Experimentally, ErRbO2 (R-3m) has a = 3.45, c = 19.4 Å (α-NaFeO2 type). When ErRbO2 [R-3m] is calculated with DFT-PBEsol, the cell length a is 3.442 Å, the lattice constant c is 19.23 Å, the theoretical density is 7.186 g/cc, the mean nearest-neighbour (NN) spacing is 2.432 Å and the shortest nearest-neighbor distance is 2.283 Å.
When a neutral S interstitial in KTaS5 [P21/c] (56-atom cell, from the pure elements) is calculated with hybrid DFT (HSE06) (remark: doubtful: it includes the strain energy of another functional's geometry), the E_f is 0.8 eV.
When a (001)-oriented surface of In2Ni2Ca [C2/m] (9.7 Å thick) is calculated with hybrid DFT (HSE06), the calculated Eg is 0.0 eV.
We ran r2SCAN+rVV10 on a (11-20)-oriented surface of Cu2NiLa [R3m] (8.2 Å thick) and found that its surface energy γ is 1.5 J m⁻².